First-principles data

* Zr₄V₄Sn₃Ge in #107: optPBE-vdW volume 19.2 Å³ per atom